Simulation summary

| Compound | Space group | Method | Result |
|---|---|---|---|
| C21H15FO2S | P21 | r2SCAN+rVV10 shifted to the HSE06 gap | refractive index nb at 589 nm 1.63; n(589 nm) at 15° from c 1.96; index of refraction at 589 nm along a principal axis tilted 34° from a 2.33 |
| Ca2PbCl6 | P-31m | r2SCAN+rVV10 shifted to the HSE06 gap | ordinary index no at 589 nm (E ⊥ c) 1.85; n (E ∥ c, λ = 589 nm) 1.82 |
| Rb2Au2PaTe4 | C2/m | r2SCAN+rVV10 shifted to the HSE06 gap | n(589 nm) at 34° from c 2.73; refractive index nb at 589 nm 3.10; index of refraction at 589 nm along a principal axis tilted 12° from a 3.16 |
| MgInVCl6 | C2 | r2SCAN+U+rVV10 shifted to the HSE06 gap | n(589 nm) at 36° from c 1.75; index of refraction at 589 nm along a principal axis tilted 36° from a 1.97; refractive index nb at 589 nm 2.14 |
| C13H20ClGaN2O2 | P-1 | r2SCAN+rVV10 shifted to the HSE06 gap | n(589 nm) at 51° from c 1.68; 589 nm refractive index along an indicatrix axis inclined at 39° to b 1.71; index of refraction at 589 nm along a principal axis tilted 33° from a 1.93 |
| C6H2Cl4InN2S4 | Cmcm | r2SCAN+rVV10 shifted to the HSE06 gap | refractive index for 589 nm light polarised parallel to the a-axis 2.79; refractive index nb at 589 nm 1.62; n (E ∥ c, λ = 589 nm) 1.57 |
| KScP2S6 | Fdd2 | r2SCAN+rVV10 shifted to the HSE06 gap | refractive index for 589 nm light polarised parallel to the a-axis 2.13; refractive index nb at 589 nm 2.18; n (E ∥ c, λ = 589 nm) 2.30 |
| Li4CuOsO6 | C2 | r2SCAN shifted to the HSE06 gap | refractive index nb at 589 nm 0.49; refractive index for 589 nm light polarised parallel to the a-axis 0.84; RI (λ = 589 nm, ⊥ ab plane) 1.83 |
| C12H8P8 | P-1 | r2SCAN+rVV10 shifted to the HSE06 gap | n(589 nm) at 35° from c 2.26; 589 nm refractive index along an indicatrix axis inclined at 40° to b 2.38; index of refraction at 589 nm along a principal axis tilted 53° from a 2.49 |
| C11H19Cl2FeN2PS | P-1 | r2SCAN+rVV10 shifted to the HSE06 gap | n(589 nm) at 37° from c 1.62; 589 nm refractive index along an indicatrix axis inclined at 43° to b 1.72; index of refraction at 589 nm along a principal axis tilted 39° from a 1.76 |
| DyCuOSe | P4/nmm | r2SCAN shifted to the HSE06 gap | ordinary index no at 589 nm (E ⊥ c) 2.81; n (E ∥ c, λ = 589 nm) 2.67 |
| C13H13N3O5 | P-1 | r2SCAN+rVV10 shifted to the HSE06 gap | index of refraction at 589 nm along a principal axis tilted 35° from a 1.80; n(589 nm) at 36° from c 2.05; 589 nm refractive index along an indicatrix axis inclined at 44° to b 5.52 |
| Li2CoF5 | C2/c | r2SCAN+U shifted to the HSE06 gap | n(589 nm) at 13° from c 1.50; refractive index nb at 589 nm 1.56; index of refraction at 589 nm along a principal axis tilted 35° from a 1.61 |
| Cs3AlTi2O7 | C2/c | r2SCAN shifted to the HSE06 gap | RI (589 nm, ⊥ bc plane) 1.72; refractive index nb at 589 nm 1.73; n (E ∥ c, λ = 589 nm) 1.79 |
| KMn3FeO8 | Cm | r2SCAN+U shifted to the HSE06 gap | n (E ∥ c, λ = 589 nm) 2.49; RI (589 nm, ⊥ bc plane) 2.57; refractive index nb at 589 nm 2.67 |
| DyHoO2Te | P2_1/m | r2SCAN shifted to the HSE06 gap | RI (589 nm, ⊥ bc plane) 2.41; refractive index nb at 589 nm 2.48; n (E ∥ c, λ = 589 nm) 2.59 |